{"formula": "4H-SiC", "sg": "P63mc", "case": "Mg on Si's site next to Ti on Si's site, 4H polytype, charge 0, spin 1, on the quasi-cubic site of Si and the quasi-cubic site of Si, about C1 symmetry, nucleus: Si with 4 C at 1.84 to 1.88 Å, 3.78 Å from the atom with the most spin", "xc": "HSE06 hybrid DFT", "remark": "the ground state is unsure", "net spin on the atom (in its Voronoi cell) [electrons]": -0.001, "net s spin on the atom (in its PAW sphere) [electrons]": -0.003, "net p spin on the atom (in its PAW sphere) [electrons]": -0.006, "net d spin on the atom (in its PAW sphere) [electrons]": 0.008}
{"formula": "MgAl2O4 spinel", "sg": "Fd-3m", "case": "Be on Mg's site", "xc": "DD-RSH-CAM", "distance from the Be atom to its nearest neighbour, O (charge +2) [Å]": 1.66, "displacement of the Be atom from the lattice site (charge +2) [Å]": 0.31, "distance from the Be atom to its nearest neighbour, O (charge +1) [Å]": 1.63, "displacement of the Be atom from the lattice site (charge +1) [Å]": 0.56, "distance from the Be atom to its nearest neighbour, O (charge 0) [Å]": 1.78, "displacement of the Be atom from the lattice site (charge 0) [Å]": 0.00}
{"formula": "AuAl2", "sg": "Fm-3m", "case": "Cr migration by the vacancy mechanism, on Al's site, paired with a vacancy of Al", "xc": "optB86b-vdW on r2SCAN geometries", "remark": "not checked against measurements", "solute-vacancy binding energy (positive if they attract) [eV]": 0.05}
{"formula": "reaction of [NbO(OH)3(H2O)2] with C10H16N2O8 in water to give [NbO(C10H13N2O8)(H2O)] and 4 H2O", "case": "ligand, in any protonation state: ethylenediaminetetraacetate", "xc": "ωB97M-V/C-PCM//B3LYP-D4 with no outer waters", "remark": "not checked against measurements, and ωB97M-V/SMD's mean absolute error on binding constants is 9.3 log units", "log10 of the equilibrium constant at 25 °C": 19.1}
{"formula": "amorphous indium-gallium oxide (1:1 In:Ga)", "case": "O atom (bonded to 2 In and 2 Ga at 1.87 to 2.47 Å), non-defective cell, melt-quench realization 8", "xc": "LAK on r2SCAN geometries", "remark": "such values missed their lab check; a learned potential made the glass", "quadrupole coupling C_Q of ¹⁷O [MHz]": -3.38}
{"formula": "Ga3AlP4", "sg": "P-43m", "case": "Ge on Al's site, an ordered alloy", "xc": "r2SCAN meta-GGA", "Bader charge of the Ge atom (defect charge +1) [e]": 0.78}
{"formula": "β-gallium sesquioxide", "sg": "C2/m", "case": "vacancy-F pair (VGa–FO), Ga site with 4 O neighbours at a mean 1.84 Å and O site with 3 Ga neighbours at a mean 1.91 Å, magnetic moment 1 μ_B at q = -1 and 0 μ_B at q = -2, metastable configuration at q = -1", "xc": "r2SCAN meta-GGA", "remark": "from an extrapolated curve; such values missed their lab check", "relaxation energy (charge -1, from the geometry of charge -2) [eV]": 0.60, "Huang Rhys factor (charge -1, from the geometry of charge -2)": 14}
{"formula": "β-Si3N4(0001) functionalized with 6.0 NH2 and 6.0 NH per square nanometer", "case": "reaction N-H* + Pt(MeCp)Me3 → N-Pt(MeCp)Me2* + CH4 (first ligand exchange), A_cell = 1.50 nm²", "xc": "HSE06-D3(BJ)//r2SCAN+rVV10", "theoretical gap of the thin slab with its surface states (before the step) [eV]": 4.14, "highest occupied level of the slab (before the step, relative to vacuum) [eV]": -4.87, "lowest unoccupied level of the slab (before the step, relative to vacuum) [eV]": -0.73, "theoretical gap of the thin slab with its surface states (after the step, with any gaseous product gone) [eV]": 3.19, "highest occupied level of the slab (after the step, with any gaseous product gone, relative to vacuum) [eV]": -4.62, "lowest unoccupied level of the slab (after the step, with any gaseous product gone, relative to vacuum) [eV]": -1.43}
{"formula": "aqueous-phase W–N bond scission by F⁻ in the model cluster WO2(OH)-NHWO2OH for the oxidised surface of tungsten nitride", "case": "with 3 extra explicit water molecules and 1 M etchant, route where the new group first attaches to the metal", "xc": "ωB97M-V/SMD//B3LYP-D4", "remark": "this method missed its lab check; includes the metal's uptake of water; the metal may hold too few waters; forms with a further bridge, which can be much lower, were left out", "electronic energy of the reactant complex relative to the separated reactants [kJ/mol]": -160.5, "electronic energy of the first transition state relative to the separated reactants (W-F forms and H transfer) [kJ/mol]": -131.2, "electronic energy of the intermediate relative to the separated reactants (with the bond whole and a new group other than water on the metal) [kJ/mol]": -181.5, "electronic energy of the second transition state relative to the separated reactants (W-N breaks) [kJ/mol]": -144.5, "electronic energy of the product complex relative to the separated reactants [kJ/mol]": -216.1}
{"formula": "m-HfO2(001), bare and reconstructed, then with O replaced by 2 F at 11.4 per nm²", "case": "recoil ejection of HfF from the surface, HfF (bridging ligands included) kicked normal to and out of the surface, 3 Hf-O, 3 Hf-F and 1 F-Hf bonds to the surface, Hf lying 1.41 Å below the top atom, 1.06 nm² lateral cell, 0 K", "xc": "r2SCAN meta-GGA", "remark": "not checked against measurements", "frozen-atom removal energy (to take neutral HfF far away with every atom frozen) [eV]": 22.86}
{"formula": "dissociation of adsorbed SiH3CH3 into SiH2CH3* and H* on Si-terminated TaSi2(10-12) bearing 7.9 CH3 per nm²", "case": "slab cell with a surface area of 1.53 nm²", "xc": "harmonic transition-state theory on RPBE//rev-vdW-DF2", "remark": "the surface itself rearranges; the layer rearranges into a higher form than its reference, and a lower one may exist; an adsorbed state may be short-lived; the layer has a lower arrangement that the search missed; counts from the reactant's rearranged layer; the top may be too high, as its layer is in a higher form than the reactant's; only an estimate, as no saddle converged", "log10 of the backward rate constant in s⁻¹ (300 °C, per site at unit coverages)": 8.8}
{"formula": "diamond cubic elemental silicon", "sg": "Fd-3m", "case": "Mn-Au pair (Mn_i–Au_Si), N↑ − N↓ equivalent to 3 μB at q = +1 and 4 μB at q = 0", "xc": "r2SCAN meta-GGA", "remark": "may be a broken-symmetry spin state; such energies were too low in their lab check", "vertical emission energy if radiative (electron capture at charge +1) [eV]": 0.40, "vertical photoionization energy (electron release from charge 0) [eV]": 0.53, "vertical emission energy if radiative (hole capture at charge 0) [eV]": 0.24, "vertical photoionization energy (hole release from charge +1) [eV]": 0.37}